Computed values

Formula & Symmetry & Method & Result \\
\hline
Sn3Y & I4/mmm & MACE-MPA-0 (machine-learned potential) & shear modulus (Hill average) 20.20 GPa; Young's modulus (Hill average) 53.74 GPa; elastic constant C11 81.48 GPa; elastic constant C12 36.39 GPa; elastic constant C13 41.03 GPa; elastic constant C33 74.18 GPa \\
Ga2In3N3Sb2 & Imm2 & SevenNet-0 (machine-learned potential) & shear modulus (Hill average) 9.19 GPa; Young's modulus (Hill average) 25.64 GPa; Poisson's ratio (Hill average) 0.395; longitudinal speed of sound in a polycrystal 2.893 km/s; transverse speed of sound in a polycrystal 1.208 km/s; elastic Debye temperature 149.2 K \\
Zr4Mo4SiGe3 & Pm & PET-OMAD-S (machine-learned potential) & shear modulus (Hill average) 95.84 GPa; Young's modulus (Hill average) 241.2 GPa; Poisson's ratio (Hill average) 0.259; longitudinal speed of sound in a polycrystal 6.014 km/s; transverse speed of sound in a polycrystal 3.431 km/s; elastic Debye temperature 442.3 K \\
ordered ZnS0.25Se0.5Te0.25 & P-4m2 & MACE-MPA-0+D3(BJ) (machine-learned potential) & shear modulus (Hill average) 22.07 GPa; Young's modulus (Hill average) 59.01 GPa; elastic constant C11 98.98 GPa; elastic constant C12 29.82 GPa; elastic constant C13 52.90 GPa; elastic constant C33 74.81 GPa \\
AgAs4AuLi2 & P1 & PET-MAD-S 1.6 (machine-learned potential) & shear modulus (Hill average) 15.79 GPa; Young's modulus (Hill average) 41.72 GPa; Poisson's ratio (Hill average) 0.321; longitudinal speed of sound in a polycrystal 3.104 km/s; transverse speed of sound in a polycrystal 1.594 km/s; elastic Debye temperature 193.7 K \\
Be2Cd3Se5 & Imm2 & r2SCAN & shear modulus (Hill average) 24.69 GPa; Young's modulus (Hill average) 65.25 GPa; Poisson's ratio (Hill average) 0.321; longitudinal speed of sound in a polycrystal 4.214 km/s; transverse speed of sound in a polycrystal 2.163 km/s \\
ordered Zn0.6Hg0.4S0.8Te0.2 & Imm2 & Stillinger-Weber (force field) & shear modulus (Hill average) 21.70 GPa; Young's modulus (Hill average) 59.61 GPa; Poisson's ratio (Hill average) 0.374; longitudinal speed of sound in a polycrystal 4.217 km/s; transverse speed of sound in a polycrystal 1.894 km/s; elastic Debye temperature 222.3 K \\
Cr6IrRh & Pm-3 & PET-OMat-S (machine-learned potential) & shear modulus (Hill average) 90.10 GPa; Young's modulus (Hill average) 238.7 GPa; elastic constant C11 392.5 GPa; elastic constant C12 144.2 GPa; elastic constant C44 72.53 GPa; Poisson's ratio (Hill average) 0.325 \\
CuO6PbPt2 & Cmmm & MACE-MPA-0 (machine-learned potential) & shear modulus (Hill average) 38.41 GPa; Young's modulus (Hill average) 105.4 GPa; Poisson's ratio (Hill average) 0.372; longitudinal speed of sound in a polycrystal 4.361 km/s; transverse speed of sound in a polycrystal 1.968 km/s; elastic Debye temperature 283.4 K \\
Ac2H4S & R-3m & SevenNet-0 (machine-learned potential) & shear modulus (Hill average) 17.94 GPa; Young's modulus (Hill average) 49.72 GPa; elastic constant C11 119.6 GPa; elastic constant C12 65.79 GPa; elastic constant C13 41.19 GPa; elastic constant C33 120.7 GPa \\
Ni2Pd5 & C2/m & MACE-MPA-0 (machine-learned potential) & shear modulus (Hill average) 55.41 GPa; Young's modulus (Hill average) 149.2 GPa; Poisson's ratio (Hill average) 0.346; longitudinal speed of sound in a polycrystal 4.673 km/s; transverse speed of sound in a polycrystal 2.265 km/s; elastic Debye temperature 312.5 K \\
CdSSe5Zn5 & P3m1 & Stillinger-Weber (force field) & shear modulus (Hill average) 30.39 GPa; Young's modulus (Hill average) 78.78 GPa; elastic constant C11 108.8 GPa; elastic constant C12 44.47 GPa; elastic constant C13 40.99 GPa; elastic constant C33 108.6 GPa \\
C5Cr6 & C2/m & SevenNet-l3i5 (machine-learned potential) & shear modulus (Hill average) 67.26 GPa; Young's modulus (Hill average) 186.4 GPa; Poisson's ratio (Hill average) 0.386; longitudinal speed of sound in a polycrystal 7.727 km/s; transverse speed of sound in a polycrystal 3.335 km/s; elastic Debye temperature 533.7 K \\
B2CeCu3 & P6/mmm & PET-OMat-S (machine-learned potential) & shear modulus (Hill average) 70.55 GPa; Young's modulus (Hill average) 181.7 GPa; elastic constant C11 235.8 GPa; elastic constant C12 88.31 GPa; elastic constant C13 118.1 GPa; elastic constant C33 169.5 GPa \\
Sc3Zn4 & I4/mmm & MACE-MPA-0 (machine-learned potential) & shear modulus (Hill average) 35.76 GPa; Young's modulus (Hill average) 90.84 GPa; elastic constant C11 98.70 GPa; elastic constant C12 36.54 GPa; elastic constant C13 56.33 GPa; elastic constant C33 101.2 GPa \\
CoIn4La & Cmcm & SevenNet-l3i5 (machine-learned potential) & shear modulus (Hill average) 13.74 GPa; Young's modulus (Hill average) 38.44 GPa; Poisson's ratio (Hill average) 0.398; longitudinal speed of sound in a polycrystal 3.241 km/s; transverse speed of sound in a polycrystal 1.332 km/s; elastic Debye temperature 156.7 K \\
ZnCdO4 & P21/c & SevenNet-l3i5 (machine-learned potential) & shear modulus (Hill average) 41.01 GPa; Young's modulus (Hill average) 110.2 GPa; Poisson's ratio (Hill average) 0.344; longitudinal speed of sound in a polycrystal 5.450 km/s; transverse speed of sound in a polycrystal 2.661 km/s; elastic Debye temperature 393.7 K \\
C10H2F4O2Te & P-1 & rVV10 & shear modulus (Hill average) 5.19 GPa; Young's modulus (Hill average) 14.03 GPa; Poisson's ratio (Hill average) 0.351 \\
BCo2 & I4/mcm & PET-OMat-S (machine-learned potential) & shear modulus (Hill average) 114.8 GPa; Young's modulus (Hill average) 300.1 GPa; elastic constant C11 422.3 GPa; elastic constant C12 187.1 GPa; elastic constant C13 181.8 GPa; elastic constant C33 384.2 GPa \\
Al2GaLaZn & I4mm & PET-OMAD-S (machine-learned potential) & shear modulus (Hill average) 37.70 GPa; Young's modulus (Hill average) 96.32 GPa; elastic constant C11 112.0 GPa; elastic constant C12 54.68 GPa; elastic constant C13 49.07 GPa; elastic constant C33 119.5 GPa \\
GaPd9Sc2 & P4/mmm & MACE-MPA-0 (machine-learned potential) & shear modulus (Hill average) 53.21 GPa; Young's modulus (Hill average) 141.2 GPa; elastic constant C11 183.7 GPa; elastic constant C12 111.8 GPa; elastic constant C13 113.7 GPa; elastic constant C33 180.0 GPa \\
C3Cd2Zr5 & R-3m & PET-MAD-S 1.6 (machine-learned potential) & shear modulus (Hill average) 44.46 GPa; Young's modulus (Hill average) 117.9 GPa; elastic constant C11 228.9 GPa; elastic constant C12 70.26 GPa; elastic constant C13 55.46 GPa; elastic constant C33 199.0 GPa \\
Fe3MnNi8 & C2/m & MACE-MPA-0 (machine-learned potential) & shear modulus (Hill average) 97.77 GPa; Young's modulus (Hill average) 250.4 GPa; Poisson's ratio (Hill average) 0.280; longitudinal speed of sound in a polycrystal 6.153 km/s; transverse speed of sound in a polycrystal 3.399 km/s; elastic Debye temperature 502.2 K \\
MgSSc3 & Cmmm & MACE-MPA-0 (machine-learned potential) & shear modulus (Hill average) 32.78 GPa; Young's modulus (Hill average) 84.26 GPa; Poisson's ratio (Hill average) 0.285; longitudinal speed of sound in a polycrystal 6.243 km/s; transverse speed of sound in a polycrystal 3.423 km/s; elastic Debye temperature 401.3 K \\